Computed values

Task: estimate the HSE06 result for sodium cuprate(III) (NaCuO₂) (C2/m).
Answer: net spin moment 0.0 μB/atom

Task: estimate the r2SCAN result for Th₂ReOs₃ (Cmcm).
Answer: average volume per atom 19 A^3/atom

Q: What does r²SCAN+rVV10 give for TlLaMnO₄ (P4/nmm)?
A: The heat of formation is -2.4 eV per atom.

Q: What does HSE06 give for RbSrCuC₄ (Pmm2)?
A: The heat of formation is 0.2 eV per atom.

Task: estimate the r2SCAN result for Y₄Ag₄O₉ (Cm).
Answer: site magnetic moment (max.) 0.72 μB and energy advantage of parallel spin alignment over the best alternative arrangement -27.5 meV per magnetic atom

Q: What does r2SCAN give for CaSb₂F₁₂ (R3̄)?
A: The r2SCAN-calculated ε_inf is 2.07.

Task: estimate the r2SCAN result for Y₂MnSi₂ (C2/m).
Answer: heat of formation -0.8 eV per atom

Q: What does r²SCAN+U give for Mn₂TiO₅ (P1̄)?
A: The calculated bandgap is 0.9 eV.

Task: estimate the r²SCAN+rVV10 result for KAgPdF6 (I-4).
Answer: net spin moment 0.0 μB/atom

Task: estimate the r2SCAN result for Co₃Se₂S (Pmmn).
Answer: theoretical density 5.16 g/cm^3, formation energy ΔE_cp relative to the most competing phases 112 meV atom⁻¹, crystal binding energy relative to isolated atoms 3.96 eV per atom and N(E_F) 0.33 per eV per atom

Task: estimate the PBE result for Sr2MnRu3Ge4 (C2).
Answer: site magnetic moment (max.) 2.57 μB, magnetic polarization J 0.00 T, modulus of the electron spin polarization P(E_F) 0.0 % and energy advantage of parallel spin alignment over the best alternative arrangement -45 meV per magnetic atom

Q: What does r2SCAN give for Co₃Pt₄Cu (I4/mmm)?
A: The heat of formation is -0.1 eV per atom.